With r2SCAN+rVV10, we obtain for a C atom (bonded to O and Co; one of 7 alike) of intact adsorbed Co2(CO)8 on bare CoSi2(111), ending in a Si-Co-Si trilayer (coverage 0.91 per nm²) (remark: at best metastable, as a reacted form is lower) a carbon–oxygen bond length of 1.14 Å, a carbon–cobalt bond length of 1.80 Å and a height h above the top non-H atom of the adsorbate-free slab of 2.8 Å.
With rev-vdW-DF2, we obtain for a parallel bilayer of MoS2 sliding from AbA BcB to AbA CaC stacking (under a vertical pressure of 1 GPa, sites lettered from the bottom, anions in capitals) (remark: not checked against measurements; this method probably binds layers somewhat too strongly) a sliding energy barrier of 22.40 meV per unit cell and an E_barrier/A for interlayer sliding of 2.585 meV/Å².